DFT results

| Compound | Symmetry | Method | Energy of formation [eV/atom] |
|---|---|---|---|
| tetragonal In2CuAgS4 | I-42m, tetragonal | r2SCAN meta-GGA | -0.61 |